## Al2InN3 [Cm], Si(In) center (site 1 of 2), 25% Si doping
PBE results
computed widest gap near the Fermi level: 2.239 eV
computed gap between filled and empty levels: 0.000 eV

## HfSSe [P21/m], Cl substituting for S, 1 in 8
LDA results
computed widest gap near the Fermi level: 0.719 eV
computed gap between filled and empty levels: 0.000 eV

## β-silicon nitride, neutral H(i) center, simulation box of 28 atoms
LDA results
computed widest gap near the Fermi level: 4.128 eV
computed gap between filled and empty levels: 0.000 eV
measured: undoped Si3N4 (amorphous): band gap = 5.0 eV (stoichiometric)

## GeSi5N8 [R-3m], neutral N vacancy (next to 4 Si), 28-atom cell
PBEsol results
computed widest gap near the Fermi level: 1.578 eV
computed gap between filled and empty levels: 0.000 eV

## wurtzite silicon carbide, P(Si) center, 12.5% P doping
GFN1-xTB (tight binding) results
computed widest gap near the Fermi level: 2.513 eV
computed gap between filled and empty levels: 0.000 eV
measured: undoped SiC (2H, P63mc): band gap = 3.2 eV

## ordered W0.5Mo0.5SeTe [P3m1]
LDA results
computed widest gap near the Fermi level: 0.515 eV
computed gap between filled and empty levels: 0.515 eV

## MgScSe2I [I-4m2], Ti substituting for Sc, 1 in 5
PBEsol results
computed widest gap near the Fermi level: 1.418 eV
computed gap between filled and empty levels: 0.028 eV

## Al2N3Y [P-3m1]
PBE results
computed widest gap near the Fermi level: 0.649 eV
computed gap between filled and empty levels: 0.649 eV